First-principles data

compound  case  method  remark  result
amorphous O₆₆.₆₇Ti₃₃.₃₃  Pt interstitial  HSE06  this method missed its lab check; a learned potential made the glass  standard deviation over sites of the vertical charge transition level above the VBM, charge +3 to +2 0.44 eV; standard deviation over sites of the vertical charge transition level above the VBM, charge +2 to +3 0.23 eV; standard deviation over sites of the vertical charge transition level above the VBM, charge +1 to +2 0.58 eV; standard deviation over sites of the vertical charge transition level above the VBM, charge 0 to +1 0.40 eV
melt-quenched amorphous InGaZnO4  Pt_{In} center  HSE06  this method missed its lab check; a learned potential made the glass; only 2 of 6 sites gave a value  standard deviation over sites of the vertical charge transition level above the VBM, charge -2 to -3 0.31 eV
amorphous O₆₆.₆₇Zr₃₃.₃₃  holes trapped by the film itself  HSE06  this method missed its lab check; a learned potential made the glass  standard deviation over sites of the vertical charge transition level above the VBM, charge +1 to 0 0.18 eV
amorphous Al2O3  Te on Al's site  HSE06  this method missed its lab check; a learned potential made the glass; often inside a band  standard deviation over sites of the vertical charge transition level above the VBM, charge +2 to +3 0.25 eV; standard deviation over sites of the vertical charge transition level above the VBM, charge +1 to 0 0.29 eV
amorphous N₅₇.₁₄Si₄₂.₈₆  Rh on the Si site  HSE06  this method missed its lab check in oxides; a learned potential made the glass  standard deviation over sites of the vertical charge transition level above the VBM, charge +1 to 0 0.42 eV; standard deviation over sites of the vertical charge transition level above the VBM, charge 0 to +1 0.28 eV; standard deviation over sites of the vertical charge transition level above the VBM, charge 0 to -1 0.47 eV; standard deviation over sites of the vertical charge transition level above the VBM, charge -1 to 0 0.36 eV; standard deviation over sites of the vertical charge transition level above the VBM, charge -1 to -2 0.39 eV; standard deviation over sites of the vertical charge transition level above the VBM, charge -2 to -1 0.71 eV
amorphous O₆₂.₅Al₂₅Hf₁₂.₅  Si on the O site  HSE06  this method missed its lab check; a learned potential made the glass; often inside a band  standard deviation over sites of the vertical charge transition level above the VBM, charge -1 to -2 0.52 eV
amorphous HfO2  Tl on Hf's site  HSE06  this method missed its lab check; a learned potential made the glass; only 2 of 6 sites gave a value  standard deviation over sites of the vertical charge transition level above the VBM, charge -1 to 0 0.19 eV
amorphous Si4O5N2  F on N's site  HSE06  this method missed its lab check in oxides; a learned potential made the glass; HSE06 spreads holes too much in silica; only 3 of 6 sites gave a value  standard deviation over sites of the vertical charge transition level above the VBM, charge -1 to 0 1.61 eV